Calculations on the reaction [C4H4N]* + HfCp(NMe2)3 → NMe2* + [C4H4N]Hf(C5H5)(NMe2)2 (HfCp(NMe2)3 = (cyclopentadienyl)tris(dimethylamido)hafnium) at a full inhibitor layer of pyrrole (bound by pyrrole + OH* → C4H4N* + H2O; 3.3 per nm²), less one molecule per cell, on amorphous HfO$_{2}$ with 6.7 OH/nm² (1.19 nm² supercell, gas pressure 10 Pa) with transition-state theory on rev-vdW-DF2//r2SCAN+rVV10 (remark: not checked against measurements; from a constrained structure, not a true saddle; one patch of a glass that a learned potential made; with estimated vibrations) yield a log10 of the net turnover frequency in s⁻¹ at 150 °C, neglecting competing reactions of -6.2, a log10 of the net turnover frequency in s⁻¹ at 250 °C, neglecting competing reactions of -5.9 and a log10 of the net turnover frequency in s⁻¹ at 350 °C, neglecting competing reactions of -5.7.
With PBE0-D3(BJ), we obtain for the gas-phase reaction TaFCl4 → TaFCl3 + Cl a Ta-Cl internuclear distance to the outgoing ligand in the undissociated reactant of 2.314 Å, a total Mayer-Wiberg bond order to the leaving ligand of 0.97, a compliance-based force constant of the bond that breaks of 237 N/m, a Bader charge of the leaving ligand in the reactant of -0.57 e and an electronic dissociation energy to unrelaxed fragments of 475 kJ mol⁻¹.
Calculations on the reaction Ru(tmm)(CO)3 → Ru(tmm)(CO)2* + CO* (Ru(tmm)(CO)3 = tricarbonyl(trimethylenemethane)ruthenium) at a full inhibitor layer of aniline (bound by aniline → C6H6N* + ½ H2; 2.6 per nm²) on bare Mo(110) surface (1.54 nm² supercell, gas pressure 10 Pa) with transition-state theory on optB88-vdW//r2SCAN+rVV10 (remark: not checked against measurements; from a constrained structure, not a true saddle; the inhibitors move aside, over an unknown barrier; the top may be a constrained point on the way into the layer; with estimated vibrations) yield an activation energy for reaction out of the adsorbed state from the Arrhenius equation at 250 °C of 1.22 eV, a log10 k$_{fwd}$ (k$_{fwd}$ in s⁻¹, adsorbed reactant) at 250 °C of -1.0, a log k$_{b}$ (base 10, backward reaction, s⁻¹) at 250 °C of 4.1 and a log10 of the one-way (forward) rate per site in s⁻¹ at 250 °C, with no reverse reaction of -9.6.
Calculations on the formation of [WOF$_{2}$(OH)(H$_{2}$O)$_{2}$] and H$_{2}$O from [WOF(OH)$_{2}$(H$_{2}$O)$_{2}$] and HF in aqueous solution with PBE0-D3(BJ)/SMD//B3LYP-D4 with no outer waters (remark: not checked against measurements, and ωB97M-V/SMD's mean absolute error on binding constants is 8.1 log units) yield a log K$_{eq}$ at 25 °C of 5.1.
Calculations on perovskite SrTiO3 ((111) film at +1% biaxial strain, space group Cc, pseudocubic axes a ≤ b ≤ c) with PBEsol on r2SCAN+rVV10 geometries (remark: not checked against measurements) yield a mean Sr Born charge Z* parallel to a of 2.55 e, a mean strontium dynamical effective charge along the b axis of 2.55 e, an average Born effective charge of Sr along the c axis of 2.55 e, a mean Ti Born charge Z* parallel to a of 6.87 e, a mean titanium dynamical effective charge along the b axis of 6.98 e and an average Born effective charge of Ti along the c axis of 6.94 e.
Calculations on anti-site disordering in RhAl (Pm$\bar{3}$m, #221) (S$_{LRO}$ = 0.91, versus 1 for the ordered crystal and 0 for random site occupancy) with PBEsol yield a shortest Al–Al distance of 2.53 Å, a minimum interatomic distance r$_{min}$ for Al-Rh pairs of 2.33 Å and a shortest Rh–Rh distance of 2.60 Å.
With RPBE, we obtain for ZrB$_{2}$ (P6/mmm, #191) (AlB$_{2}$-type crystal, [0001] shear loading on (10$\bar{1}$0), cell otherwise free to relax) (remark: not checked against measurements; the crystal gives way abruptly) an engineering shear strain at peak shear stress of 28 %.
Calculations on the step in which adsorbed CH$_{2}$NCCH and adsorbed O react to give adsorbed CHCNCH and adsorbed OH on Ru(10$\bar{1}$1) with rev-vdW-DF2 yield a C–H distance in the transition state, breaking bond of 1.40 Å, a d(H–O) at the transition state for the incipient bond of 1.29 Å, a magnitude of the imaginary frequency at the transition state in the rigid-slab approximation of 1599 cm^-1, a net Bader charge of the adsorbate at the transition state of -1.43 e and a ΔZPE‡ (forward) of -0.19 eV.
With HSE06 on r2SCAN geometries, we obtain for a Zn atom (bonded to 4 O; 1.97 Å from the defect) at an O vacancy (charge +2; the missing O was bonded to 2 In and 2 Zn; nearest metals Zn at 2.0 Å, In at 2.4 Å, In at 2.4 Å, Zn at 3.0 Å and Ga at 3.4 Å) in amorphous InGaZnO_x (In/Ga/Zn molar ratio 1/1/2) (remark: such values missed their lab check; a learned potential made the glass; includes a lasting rearrangement of the glass) a ⁶⁷Zn quadrupolar coupling constant C_Q of 17.5 MHz.
With r2SCAN+rVV10, we obtain for the reaction Bi (adatom) + P (top layer) → Bi (top layer) + P (adatom) (an adatom's exchange into the top layer) on bare InP(110) surface (surface supercell of 1.47 nm²) (remark: not checked against measurements) a reaction energy (ΔE$_{rxn}$) of 0.61 eV.
Calculations on H2O2 adsorbed on fluorinated α-Al2O3(0001), with 15.3 bridging F per nm² (coverage 0.73 per nm², intact) with r2SCAN+rVV10 yield a min. d(H···F), H-bond with the adsorbed molecule's O-H as the donor of 2.17 Å, a largest change in O–H bond distance upon adsorption of 0.003 Å and a largest change in O–O bond distance upon adsorption of -0.001 Å.
Calculations on a zero-bias junction of w-Al$_{0.67}$Sc$_{0.33}$N(0001) with Ti-terminated TiN(111) on both sides (16 cation monolayers, alloy ordered with zigzag chains of the minor cation, misfit taken up by straining the rocksalt TiN, atomically abrupt interfaces, no domain walls, numbering starts at the interface with negative polarization charge) with r2SCAN+rVV10 (remark: not checked against measurements; the electrode is strained by up to 5.6%) yield an out-of-plane polar cation–anion displacement δ$_{z}$ in cation plane 13 of 0.52 Å, an out-of-plane polar cation–anion displacement δ$_{z}$ in cation plane 14 of 0.52 Å, an out-of-plane polar cation–anion displacement δ$_{z}$ in cation plane 15 of 0.51 Å and an out-of-plane polar cation–anion displacement δ$_{z}$ in cation plane 16 of 0.55 Å.